Within r²SCAN, the scandium hafnium niobium nitride Sc₃Hf₄NbN₈ (R3̄m) is found to have a mean atoms-in-molecules (AIM) charge on Sc of 1.77 e, a mean atoms-in-molecules (AIM) charge on Hf of 2.16 e, a mean atoms-in-molecules (AIM) charge on Nb of 1.66 e and a mean atoms-in-molecules (AIM) charge on N of -1.95 e.
Ag₃Sn intermetallic (Pm3̄m) was studied in r²SCAN (remark: metallic, and in good metals electrons carry most of the heat), where its Wiedemann–Franz electronic thermal conductivity at 300 K equals 90 W/(m K), its Pugh's ratio B/G equals 3.87, its longitudinal sound velocity v_L equals 3.49 km/s, its v_t equals 1.53 km/s, its average speed of sound equals 1.73 km/s, its Debye temperature equals 193 K and its minimum lattice thermal conductivity equals 0.51 W/(m K).